Computed values

Task: estimate the r2SCAN meta-GGA result for Zr10GaSb6 (P-31m, no. 162).
Answer: imaginary part of the interband dielectric function at 0.5 eV 73, imaginary part of the interband dielectric function at 0.75 eV 44, imaginary part of the interband dielectric function at 1 eV 38, imaginary part of the interband dielectric function at 1.25 eV 28, imaginary part of the interband dielectric function at 1.5 eV 24 and imaginary part of the interband dielectric function at 2 eV 18

Task: estimate the r2SCAN meta-GGA result for Hf4PdGa3 (Pmm2, no. 25).
Answer: heat of formation -0.57 eV per atom

Task: estimate the r2SCAN meta-GGA result for CrRh9Ir2 (P4/mmm, no. 123).
Answer: electronic density of states at the Fermi level N(E_F) 1.04 per eV per atom

Task: estimate the HSE06 hybrid DFT result for U2O2Cl4F (Cmmm).
Answer: largest magnitude of the magnetisation integrated over one U-centred atomic sphere 1.58 μ_B

Q: What does r2SCAN meta-GGA give for V3W3Al2 (R32, no. 155)?
A: The V magnetic moment is 0.26 μ_B and the W magnetic moment is -0.04 μ_B.

Task: estimate the r2SCAN meta-GGA result for K2Co3S4 (Fmmm, no. 69).
Answer: net magnetization 0.33 Bohr magnetons per atom

Q: What does r2SCAN meta-GGA give for La5Ga2Sn (I4/mcm, no. 140)?
A: The μ_0M_s is 0.017 T and the spin polarization at E_F is -19 %.

Task: estimate the HSE06 hybrid DFT result for Sr4BiPt4O11 (P-1).
Answer: largest magnitude of the magnetisation integrated over one Pt-centred atomic sphere 0.36 μ_B and largest magnitude of the magnetisation integrated over one O-centred atomic sphere 0.13 μ_B